Simulation summary

1. hexagonal La2O3 [P-3m1], vacancy of O, charge -1, spin 1/2, on the O site with 6 La at a mean 2.73 Å, about C3v symmetry, nucleus: La with 7 O at 2.37 to 2.82 Å, with the most spin, mean of 3 alike: PBEsol on HSE06 geometries (remark: this charge is never the stable one; the defect's images may have set the spin's place) Voronoi spin population of the atom 0.077 electrons
2. a-Ga2O3, H atom (of a hydroxyl; nearest O at 0.983 and 1.92 Å; its O has Ga at 1.88 Å (which has 4 O), Ga at 1.99 Å (5 O)) at interstitial H (charge +1; as a hydroxyl; nearest metals Ga at 2.4 Å, Ga at 2.5 Å, Ga at 2.7 Å, Ga at 3.1 Å and Ga at 3.3 Å): LAK on r²SCAN geometries (remark: such values missed their lab check, which had only other elements; a learned potential made the glass; includes a lasting rearrangement of the glass) ²H quadrupolar coupling constant (C_Q) 0.237 MHz, electric field gradient asymmetry parameter 0.10
3. the aqueous cleavage of the Si-H bond of Si(OSiH3)3-H (a cluster model of silicon's native oxide) by HO2⁻ (keeping its O-O bond), 3 further explicit waters, etchant at 1 mol/L, associative path: ωB97M-V/SMD//B3LYP-D4 (remark: this method missed its lab check) activation free energy at 25 °C (largest rise from the reactants or any earlier minimum) 51.1 kJ mol⁻¹, per-bond log10 TST rate (rate in s⁻¹) for 1 M etchant at T = 25 °C 3.8, per-bond log_10(k_TST/L mol⁻¹ s⁻¹) at 25 °C in the dilute limit 4.1
4. gas-phase dissociative ionization e⁻ + Mg(NEtMe)(OH) → Mg(OH)⁺ + NEtMe + 2 e⁻: PBE0-D3(BJ)//ωB97X-D3(BJ) (remark: not checked against measurements) thermochemical threshold at 0 K 10.25 eV
5. amorphous HfO2 with 6.7 OH per nm², reaction MoCl5 → MoCl4* + Cl* at a full inhibitor layer of acetylacetone (enol) (bound by Hacac + OH* → C5H7O2* + H2O; 3.3 per nm²), less one molecule per cell,, 1.19 nm² cell, gas at 10 Pa: transition-state theory on optB88-vdW//r²SCAN+rVV10 (remark: not checked against measurements; from a constrained structure, not a true saddle; one patch of a glass that a learned potential made; the top may be a constrained point on the way into the layer; with estimated vibrations) log10 of the first-order rate constant for reaction of the adsorbed species, in s⁻¹, at 400 °C 7.6
6. Al(CH3)2_ads on tungsten (110): RPBE//rev-vdW-DF2 (remark: the same calculation in rev-vdW-DF2 missed its lab check; some starts fell apart, so it may be short-lived) formation energy (reference species: Al(s), CH4(g), H2(g)) 0.43 eV
7. NiAl [Pm-3m], in shear on (110) along [1-11], other stresses relaxed: RPBE Cauchy shear stress at 1.4% shear strain 0.61 GPa, Cauchy shear stress at 3.5% shear strain 1.48 GPa, Cauchy shear stress at 7% shear strain 2.78 GPa, Cauchy shear stress at 10.5% shear strain 3.89 GPa, Cauchy shear stress at 14% shear strain 4.86 GPa, Cauchy shear stress at 17.5% shear strain 5.66 GPa
8. CH3CH2C(a) → CH3CHC(a) + H(a) on the (110) face of CsCl-prototype RuSi terminated by both Ru and Si: harmonic transition-state theory on r²SCAN+rVV10//rev-vdW-DF2 (remark: the same calculation in rev-vdW-DF2 missed its lab check on barriers) log₁₀ of the forward rate constant k_f (s⁻¹) at 200 °C 10.4, log₁₀ of the forward rate constant k_f (s⁻¹) at 300 °C 10.8, log₁₀ of the forward rate constant k_f (s⁻¹) at 400 °C 11.1, lg(k_rev/s⁻¹) at 300 °C, site-normalised, unit coverages 9.5
9. Gd-doped polar orthorhombic Hf0.5Zr0.5O2 (Pca2₁) with Gd on 6.25% of cation sites and charge-compensating vacancies on 1.56% of O sites, uniform cation-plane-crossing switching path through Pbcm (oxygen crosses), (001) film, ε_biax = +1%, one quasirandom Hf15Zr15Gd2O63 cell: PBEsol (remark: the same calculation in r2SCAN+rVV10 missed its lab check; real films switch at far lower fields) E_c (intrinsic, max. path slope, forward) 16.8 MV/cm, intrinsic coercive field for backward switching, from the steepest slope of the energy path 16.3 MV/cm
10. 4H-SiC [P63mc], interstitial C, 4H polytype, charge 0, spin 1, about Cs symmetry, nucleus: C with 4 Si at 1.86 to 1.89 Å, 2.77 Å from the atom with the most spin, mean of 2 alike: r²SCAN on HSE06 geometries Voronoi spin population of the atom 0.032 electrons
11. the gas-phase ion-pair formation e⁻ + Ni(CO)3(SMe2) → Ni(CO)3⁻ + Me2S⁺ + e⁻: r²SCAN-D4//ωB97X-D3(BJ) (remark: not checked against measurements) thermochemical threshold at 0 K 7.93 eV
12. originally pristine β-phase Si3N4(10-10) surface that has adsorbed 3.0 HF per square nanometer, reaction HF(g) → HF(surface, split or whole), 1.32 nm² supercell: rev-vdW-DF2//r²SCAN+rVV10 (remark: not checked against measurements; a rebuilt layer, which a real surface needn't reach) average reaction energy from zero to this coverage -4.50 eV, average ΔE of reaction over the coverage range from 2.3 per nm² to the present coverage -4.23 eV
13. aqueous-phase attack of the NH2O⁻ ion that cleaves the Si–N bond of Si(NH2)3-NHSiH3 (a cluster representing silicon nitride), 3 extra explicit H2O, [etchant] = 1 M, associative pathway: ωB97M-V/SMD//B3LYP-D4 (remark: this method missed its lab check; in ωB97M-V/SMD it lies below a neighboring minimum, so is no barrier from that side) relative Gibbs energy of TS3 (Si-N scission, 25 °C, separated reactants = 0) 49.0 kJ mol⁻¹
14. an isolated pair of neutral Ca and I atoms, lowest electronic state found, relative to the separate atoms: scalar-relativistic CCSD(T) (remark: not checked against measurements) interatomic potential at 0.7 Å 629.4 eV, interatomic potential at 0.8 Å 404.6 eV, interatomic potential at 0.9 Å 272.4 eV, interatomic potential at 1 Å 188.6 eV, interatomic potential at 1.1 Å 131.1 eV, interatomic potential at 1.2 Å 90.79 eV
15. Ta(CH$_{3}$O)(NH$_{3}$)* → Ta(CH$_{3}$OH)(NH$_{2}$)* on the N-terminated ε-TaN(10$\bar{1}$1) surface: harmonic transition-state theory on optB88-vdW//rev-vdW-DF2 (remark: the same calculation in rev-vdW-DF2 missed its lab check on barriers) log₁₀ of the forward rate constant k_f (s⁻¹) at 200 °C 0.5, log₁₀ of the forward rate constant k_f (s⁻¹) at 300 °C 2.5, log₁₀ of the forward rate constant k_f (s⁻¹) at 400 °C 3.9, log10 k_b(300 °C) in s⁻¹, backward reaction 8.5
16. In-Ga-Zn oxide (amorphous, 2:1:2 metal atomic ratio), O atom (bonded to 3 In and 1 Zn; 2.65 Å from the defect) at an O vacancy holding two H (charge +2; as one H on metal and a hydroxyl; the missing O was bonded to 3 In and 1 Ga; nearest metals Ga at 1.8 Å, In at 2.3 Å, In at 2.5 Å, In at 2.5 Å and Ga at 3.6 Å): LAK on r²SCAN geometries (remark: such values missed their lab check; a learned potential made the glass) NQCC C_Q for ¹⁷O -1.49 MHz
17. reaction Ti(N(CH3)2)4* → Ti(N(CH3)2)3* + N(CH3)2* on Si-terminated TiSi(210) (axes b < c < a): harmonic transition-state theory on rev-vdW-DF2 (remark: this method missed its lab check on barriers; the barrier may be too low, as DFT didn't follow the whole path) log₁₀ of the forward rate constant k_f (s⁻¹) at 200 °C 11.8, log₁₀ of the forward rate constant k_f (s⁻¹) at 300 °C 11.8, log₁₀ of the forward rate constant k_f (s⁻¹) at 400 °C 11.8, lg(k_rev/s⁻¹) at 300 °C, site-normalised, unit coverages 4.1, log₁₀ of the surface reaction probability per collision from the gas phase at 300 °C 0.0
18. ZrN [Fm-3m], Ag on N's site, rich limits set by the pure elements or spontaneous vacancies, ignoring other compounds: PBEsol on r²SCAN geometries (remark: not checked against measurements) defect formation energy of dissolved Ag, Zr-rich chemical potentials, bulk Ag reference 4.66 eV, defect formation energy of dissolved Ag, N-rich chemical potentials, bulk Ag reference 7.63 eV
19. polar orthorhombic (Pca21) ZrO2, (101) film, -1% biaxial strain, single domain, axis 1 = long axis, axis 3 ∥ P (fluorite reference): r²SCAN (remark: not checked against measurements) C44 90 GPa, C55 89 GPa, C66 129 GPa
20. Mo((CH3)3CN)(NH2)(ad) → Mo(NH2)(ad) + (CH3)3CN(ad) (β-Mo2N(001) slab, Mo/N termination): harmonic transition-state theory on rev-vdW-DF2 (remark: this method missed its lab check on barriers; the program warned about an electronic state) log₁₀ of the forward rate constant k_f (s⁻¹) at 200 °C -4.4, log₁₀ of the forward rate constant k_f (s⁻¹) at 300 °C -1.5, log₁₀ of the forward rate constant k_f (s⁻¹) at 400 °C 0.6
21. Si(111), with one H on each top Si atom, band of the rock of CH3 bonded to Si (the highest in wavenumber of 3 such; 3 modes per cell) at the reacting site after the step Si-H* + SiMe3(NMe2) → Si-SiMe3* + HNMe2, 1.2 nm² cell: PBEsol (remark: the product may have lower forms) harmonic band position averaged over modes with intensities as weights 820 cm-1
22. h-BN [#194], cerium on the boron site (Ce_{B}), under the most favourable growth conditions for the dopant, Δμ_Ce = -1.67 eV and Δμ_B = -0.91 eV relative to the elemental phases: r²SCAN+rVV10 with HSE06 band edges (remark: not converged with the cell's size; the defect may not keep this charge in a larger cell; an unsure finite-size correction; not checked against measurements) defect formation energy at the valence band maximum (q = +2) 2.97 eV
23. cubic Ge [#227], Ge-site Ni impurity at the 30-degree Shockley partial dislocation, Burgers vector 1/6⟨112⟩, line along ⟨110⟩, glide plane (111), core structure: glide set, with its core atoms paired along the line, one defect per 16.1 Å of line: dielectric-dependent r²SCAN hybrid on r²SCAN geometries (remark: the same calculation in r2SCAN missed its lab check in Si; an electronic state is unsure) defect–dislocation interaction energy at E_F = E_g/2 above the VBM, attraction counted as positive, charge -2 at the core and -1 in bulk 0.75 eV
24. hexagonal VSi2 [#180], interstitial hydrogen (H_{i}): PBEsol + defect scattering theory (remark: not checked against measurements; only the initial slope, as a whole at.% may add far less) isotropic average of the dilute-limit defect resistivity per at.% 4.67 μΩ cm per at.%